DFT results

Within harmonic transition-state theory on rev-vdW-DF2, *CoI2 → *CoI + *I over Co(0001) (remark: this method missed its lab check on barriers; no saddle was found on the path) is found to have a log10 k_f(200 °C) in s⁻¹ of 11.3, a log10 k_f(300 °C) in s⁻¹ of 11.7, a log10 k_f(400 °C) in s⁻¹ of 12.0 and a log10 of the reverse rate constant in s⁻¹ at 300 °C, per site at unit coverages of 12.1. the reaction Al(N(CH3)2)2Cl* → Al(N(CH3)2)2* + Cl* on Al-terminated Al3Ta(110) was studied in harmonic transition-state theory on optB88-vdW//rev-vdW-DF2 (remark: the same calculation in rev-vdW-DF2 missed its lab check on barriers), where its log10 k_f(200 °C) in s⁻¹ equals 6.7, its log10 k_f(300 °C) in s⁻¹ equals 7.8, its log10 k_f(400 °C) in s⁻¹ equals 8.6, its log10 of the reverse rate constant in s⁻¹ at 300 °C, per site at unit coverages equals 12.6 and its log10 of the reactive sticking coefficient at 300 °C equals 0.0. AlH2Cl* dissociation to AlHCl* + H* on the CoAl(110) surface exposing both Al and Co was studied in harmonic transition-state theory on RPBE//rev-vdW-DF2, where its log10 k_f(200 °C) in s⁻¹ equals 13.0, its log10 k_f(300 °C) in s⁻¹ equals 13.1, its log10 k_f(400 °C) in s⁻¹ equals 13.1, its log10 of the reverse rate constant in s⁻¹ at 300 °C, per site at unit coverages equals 11.6 and its log10 of the reactive sticking coefficient at 300 °C equals 0.0. decomposition of surface-bound CH3OH to CH3* and OH* on Ru/Si-terminated CsCl-type RuSi (110) was studied in harmonic transition-state theory on optB88-vdW//rev-vdW-DF2 (remark: the same calculation in rev-vdW-DF2 missed its lab check on barriers), where its log10 k_f(200 °C) in s⁻¹ equals 1.8, its log10 k_f(300 °C) in s⁻¹ equals 4.1, its log10 k_f(400 °C) in s⁻¹ equals 5.7, its log10 of the reverse rate constant in s⁻¹ at 300 °C, per site at unit coverages equals -1.8 and its log10 of the reactive sticking coefficient at 300 °C equals -7.2. bond cleavage in NH3* yielding NH2* and H* on the (111) facet of Ir after preadsorption of 1.2 C5H4Et per nm² (surface cell area 1.61 nm²) was studied in harmonic transition-state theory on rev-vdW-DF2 (remark: this method missed its lab check on clean surfaces' barriers), where its log10 k_f(200 °C) in s⁻¹ equals 1.9, its log10 k_f(300 °C) in s⁻¹ equals 3.8, its log10 k_f(400 °C) in s⁻¹ equals 5.1 and its log10 of the reverse rate constant in s⁻¹ at 300 °C, per site at unit coverages equals 7.0. Within harmonic transition-state theory on r2SCAN+rVV10//rev-vdW-DF2, the reaction AlHF* → AlF* + H* on Al/Ir-terminated IrAl(110) (remark: the same calculation in rev-vdW-DF2 missed its lab check on barriers; a bond is so stretched that an adsorbate may be little more than its pieces) is found to have a log10 k_f(200 °C) in s⁻¹ of 12.0, a log10 k_f(300 °C) in s⁻¹ of 12.2 and a log10 k_f(400 °C) in s⁻¹ of 12.4. Within harmonic transition-state theory on RPBE//rev-vdW-DF2, the reaction Ru(PhEt)(chd)* → Ru(PhEt)* + chd* on Ru(0001) precovered with 5.0 O per nm² (1.59 nm² cell, PhEt: ethylbenzene, chd: 1,3-cyclohexadiene) (remark: DFT didn't follow the whole path; may be too fast, as any rise to the separated fragments isn't counted; the reactant is unbound in this method, so this means little) is found to have a log10 k_f(200 °C) in s⁻¹ of -31.0, a log10 k_f(300 °C) in s⁻¹ of -23.1 and a log10 k_f(400 °C) in s⁻¹ of -17.5. Within harmonic transition-state theory on RPBE//rev-vdW-DF2, *BHF → *BH + *F over Mo(111) is found to have a log10 k_f(200 °C) in s⁻¹ of 9.7, a log10 k_f(300 °C) in s⁻¹ of 10.3, a log10 k_f(400 °C) in s⁻¹ of 10.7 and a log10 of the reverse rate constant in s⁻¹ at 300 °C, per site at unit coverages of 4.3.